Calculated properties

MoF3 adsorbate on Mo(321) / rev-vdW-DF2 (remark: some starts fell apart, so it may be short-lived) / shortest Mo_ads–Mo_surf distance: 2.50 Å / d(F_ads–Mo_surf), shortest: 2.06 Å / largest Mo-F bond length inside the adsorbate: 2.23 Å
N dangling bond (backed by two Si) with added H near the interface of nitrided SiO2 on Si(001), in the amorphous SiO2, 2.0 Å away from interface 2 / hybrid DFT (HSE06) (remark: one site in one model; a lower structure may be missing; this method missed its lab check) / ΔE_rxn for passivation (ref. molecular H2, EF at Si midgap, neg. = exothermic): -2.11 eV
a-InGaZnO4 (cooling rate 3 K/ps), Ga atom (bonded to 5 O at 1.87 to 2.13 Å), sample 8, generated by quenching, no defect introduced / DFT (r2SCAN) (remark: such values missed their lab check; a learned potential made the glass) / ⁷¹Ga C_Q: 12.6 MHz / η (EFG): 0.28
C (space group #227), C–H defect pair (C_i–H_i), ground-state configuration in each charge state / hybrid DFT (HSE06) / lowest principal elastic dipole moment at charge 0 (positive sign: defect expands the lattice): 22.3 eV / second-largest principal component of the elastic dipole tensor for charge state 0 (positive if the defect expands the lattice): 22.5 eV / P1 in the 0 charge state (elastic dipole principal values ordered P1 ≥ P2 ≥ P3, positive for dilatation of the crystal): 65.3 eV
reaction AlH3(N(CH3)3)* → AlH2(N(CH3)3)* + H* on Ir(111) precovered with 11.6 F per nm², 1.03 nm² surface supercell / harmonic transition-state theory on rev-vdW-DF2 (remark: this method missed its lab check on clean surfaces' barriers; it may split as it lands; the saddle has no imaginary mode on a rigid slab; may be too fast, as any rise to the separated fragments isn't counted) / log10 of the forward rate constant in s⁻¹ at 200 °C: 10.6 / log10 of the forward rate constant in s⁻¹ at 300 °C: 10.9 / log10 of the forward rate constant in s⁻¹ at 400 °C: 11.1
aqueous speciation reaction [ReO3(OH)(H2O)] + H2O2 = [ReO2(O2)(OH)(H2O)] + H2O, ligand, in any protonation state: peroxide / ωB97M-V/C-PCM//B3LYP-D4 with no outer waters (remark: not checked against measurements, and ωB97M-V/SMD's mean absolute error on binding constants is 8.1 log units) / base-10 logarithm of the equilibrium constant at 25 °C: -3.0
4H-SiC, N–vacancy defect pair (N_C–V_Si), 4H polytype, charge -1, spin 1, on the hexagonal site of C and the quasi-cubic site of Si, about Cs symmetry, nucleus: Si with 4 C at 1.82 to 1.90 Å, 1.82 Å from the atom with the most spin, mean of 2 alike, the lower in isotropic coupling's size of 2 such / hybrid DFT (HSE06) (remark: the isotropic part lacks core polarization) / ²⁹Si principal hyperfine coupling constant (smallest in magnitude): 13.6 MHz / median-magnitude eigenvalue of A(²⁹Si): 13.8 MHz / ²⁹Si principal hyperfine coupling constant of largest magnitude: 14.1 MHz
w-AlN(0001) capacitor (Mo(110) electrodes, shorted, V = 0), 6 cation planes thick, bcc Mo strained to fit the film, abrupt single-domain model, at the interface that the polarization points away from / r2SCAN+rVV10 (remark: not checked against measurements) / number of contacts per unit area between film N and electrode Mo atoms: 21.6 per nm² / closest N(film)···Mo(electrode) contact: 2.15 Å / mean separation of film N and electrode Mo atoms in contact across the interface: 2.39 Å / number of contacts per unit area between film Al and electrode Mo atoms: 21.6 per nm² / closest Al(film)···Mo(electrode) contact: 2.73 Å / mean separation of film Al and electrode Mo atoms in contact across the interface: 2.97 Å